aluminum germanide AlGe (Cm, monoclinic) by HSE06 -> formation energy per atom 0.09 eV/atom
In4GeSb2Te (I-42m, tetragonal) by MS1 -> formation energy per atom -0.13 eV/atom
SiAsH (P3m1) by SevenNet-0+D3(BJ) (machine-learned potential) -> formation energy per atom -0.03 eV/atom
CdZn4Te4S (I-4, tetragonal) by HSE06 -> formation energy per atom -0.65 eV/atom
BaAg2S2 (P-3m1) by WC -> formation energy per atom -0.99 eV/atom
vanadium palladium silicide V6PdSi (Pm-3, cubic) by TPSS (remark: doubtful: it includes the strain energy of another functional's geometry) -> formation energy per atom -0.29 eV/atom
intermetallic Ti6ZnSn2 (P-62m, hexagonal) by HSE06 -> formation energy per atom -0.22 eV/atom
intermetallic Ca2Rh3Ni (R-3m, rhombohedral) by HSE06 -> formation energy per atom -0.39 eV/atom
barium magnesium oxide BaMgO2 (P3_121, trigonal) by HSE06 -> formation energy per atom -2.63 eV/atom
intermetallic Mn5Rh (P-62m, hexagonal) by r2SCAN (remark: doubtful: a missing or small moment may come from starting with too little spin, or none) -> formation energy per atom 0.40 eV/atom
indium lead fluoride In2PbF4 (I4/mmm, tetragonal) by MS0 (remark: doubtful: it includes the strain energy of another functional's geometry) -> formation energy per atom -1.90 eV/atom
intermetallic MgY2Ag (P4/mmm, tetragonal) by r2SCAN+SOC -> formation energy per atom -0.22 eV/atom
CdSiAsP (I2_12_12_1, orthorhombic) by r2SCAN+rVV10 (remark: doubtful: it includes the strain energy of another functional's geometry) -> formation energy per atom -0.22 eV/atom
HfInSeS (R3m, rhombohedral) by RPA@r2SCAN (remark: doubtful: it includes the strain energy of another functional's geometry) -> formation energy per atom -1.16 eV/atom
PdAu2Zn2 (R-3m) by PBEsol -> formation energy per atom -0.32 eV/atom
Cd4Zn3S6Se (R3m, rhombohedral) by SevenNet-l3i5 (machine-learned potential) -> formation energy per atom -0.68 eV/atom
MgCd5Se2Te4 (P3m1) by r2SCAN -> formation energy per atom -0.70 eV/atom
intermetallic Mn4Pd3Cu (P4/mmm, tetragonal) by PET-OMat-S (machine-learned potential) (remark: not the ground state) -> formation energy per atom -0.11 eV/atom
LaHf2CoIr (Cmcm) by BLYP (remark: doubtful: it includes the strain energy of another functional's geometry) -> formation energy per atom -0.67 eV/atom
Al2GaN2As (P3m1, trigonal) by r2SCAN -> formation energy per atom -0.73 eV/atom
rubidium gallium hydride Rb3GaH6 (Fm-3m, cubic) by WC -> formation energy per atom -0.09 eV/atom
RbNaPH (P3m1) by WC -> formation energy per atom -0.40 eV/atom
In3Al2Ga2SbAs6 (Cm) by LDA (remark: doubtful: it includes the strain energy of another functional's geometry) -> formation energy per atom -0.26 eV/atom
intermetallic Pt3Ag5 (R-3m, rhombohedral) by LAK -> formation energy per atom -0.06 eV/atom
Ba2CN2Cl2 (C2/m, monoclinic) by WC (remark: doubtful: it includes the strain energy of another functional's geometry) -> formation energy per atom -1.63 eV/atom
PbCdSn2TeSe3 (Pmmm) by r2SCAN -> formation energy per atom -0.47 eV/atom
intermetallic Sc4HfAg (P4/mmm, tetragonal) by PBEsol -> formation energy per atom -0.05 eV/atom
intermetallic YRuIr (Imma, orthorhombic) by OFR2 (remark: doubtful: it includes the strain energy of another functional's geometry) -> formation energy per atom -0.58 eV/atom
magnesium aluminum boride MgAlB4 (Immm, orthorhombic) by SevenNet-l3i5 (machine-learned potential) -> formation energy per atom -0.12 eV/atom
CsGaCl3 (P-1) by PBEsol -> formation energy per atom -1.56 eV/atom
cesium magnesium bismuth bromide CsMgBiBr6 (P312, trigonal) by AM05 (remark: doubtful: it relaxed to a cell whose proportions differ from the given one's by over 8%) -> formation energy per atom -1.50 eV/atom
intermetallic SrCaNiGa (R3m, rhombohedral) by MS-B86bl (remark: doubtful: it includes the strain energy of another functional's geometry) -> formation energy per atom -0.27 eV/atom